crystal, system, method, remark, result
"clean GaAs(110), strained by +3.0% in its plane", "neutral Al atom on Ga's site, 1.44 nm² cell", r2SCAN+rVV10, -, "top-layer Al Bader charge 1.91 e; net atomic charge of Al from Bader analysis, second layer 2.05 e; net atomic charge of Al from Bader analysis, third layer 2.05 e; q_Bader(Al), fourth atomic layer 2.07 e; Bader charge of Al in the sixth atomic layer 2.06 e"
(CH3)3CNH2* → CH3C(CH2)(CH3)NH2* + H* on Mo(110) precovered with 8.0 Cl/nm², surface cell area 1.12 nm², harmonic transition-state theory on r2SCAN+rVV10//rev-vdW-DF2, "the same calculation in rev-vdW-DF2 missed its lab check on clean surfaces' barriers; the barrier may be too high, as the path starts above the reactants' lowest state; may be too fast, as any rise to the separated fragments isn't counted", "base-10 logarithm of the reaction probability per incident gas molecule at 300 °C, if not blocked by the layer -13.4"